ZnFe2S4 (Pmn21) was studied in a switching path (energies and Berry phases in r2SCAN), where its ideal switching field equals 35.9 MV/cm.